H abstraction from adsorbed BHOC(CH₃)(CHC(CH₃)(O)), giving BOC(CH₃)(CHC(CH₃)(O))* + H*, on Mo(111) was studied in harmonic transition-state theory on optB88-vdW//rev-vdW-DF2 (remark: the same calculation in rev-vdW-DF2 missed its lab check on barriers), where its log10(k_f/s⁻¹) at 200 °C equals 11.5, its log10(k_f/s⁻¹) at 300 °C equals 11.8, its log10(k_f/s⁻¹) at 400 °C equals 12.0 and its 300 °C reverse rate constant per site at unit coverages, log10(k/s⁻¹) equals 10.4.
Within harmonic transition-state theory on optB88-vdW//rev-vdW-DF2, Al(CH₃)₂F(ads) → Al(CH₃)F(ads) + CH₃(ads) on Rh(211) (remark: the same calculation in rev-vdW-DF2 missed its lab check on barriers) is found to have a log10(k_f/s⁻¹) at 200 °C of 12.3, a log10(k_f/s⁻¹) at 300 °C of 12.3, a log10(k_f/s⁻¹) at 400 °C of 12.3, a 300 °C reverse rate constant per site at unit coverages, log10(k/s⁻¹) of 9.7 and a log10 of the reactive sticking probability at 300 °C of 0.0.
the reaction SiF4* → SiF3* + F* on Si-terminated tetragonal WSi2(112) precovered with 9.6 F per nm² (1.24 nm² cell) was studied in harmonic transition-state theory on RPBE//rev-vdW-DF2 (remark: the surface itself rearranges; may include a further rebuilding of the surface), where its log10(k_f/s⁻¹) at 200 °C equals -17.9, its log10(k_f/s⁻¹) at 300 °C equals -12.8, its log10(k_f/s⁻¹) at 400 °C equals -9.2 and its log10 of the unblocked reaction probability per gas-surface encounter at 300 °C (no blocking by the layer) equals -28.7.
Within harmonic transition-state theory on RPBE//rev-vdW-DF2, Al(CH₃)F₂* → Al(CH₃)F* + F* on the Al-terminated NiAl(100) surface is found to have a log10(k_f/s⁻¹) at 200 °C of 9.7, a log10(k_f/s⁻¹) at 300 °C of 10.3, a log10(k_f/s⁻¹) at 400 °C of 10.7, a 300 °C reverse rate constant per site at unit coverages, log10(k/s⁻¹) of 9.2 and a log10 of the reactive sticking probability at 300 °C of 0.0.